First-principles data

compound, case, functional, remark, initial-state O 1s binding-energy shift (relative to its element's mean in the defect-free film) [eV]
"InGaZnO4 (amorphous, quench rate = 3 K/ps)", "O atom (neighbours Zn at 1.87 Å (which has 4 O), Ga at 1.90 Å (5 O), In at 2.12 Å (6 O)), pristine, quenched model 3", r²SCAN, not checked against measurements; a learned potential made the glass, -0.52